When a •C≡Si3 center with F added close to the SiO2/4H-SiC{0001} interface of model 3 (C-face (000-1) 4H-SiC under study at interface 2 with SiO2, defect depth 0.9 Å in the 4H-SiC) is calculated with HISS (remark: one site in one model; a metastable level in HSE06; a lower structure may be missing; a nearby site is lower; a lower state of another sort isn't counted; includes a wider rearrangement of the stack; the same calculation in HSE06 missed its lab check), the E_t − E_v (-1/-2), 4H-SiC is 2.97 eV.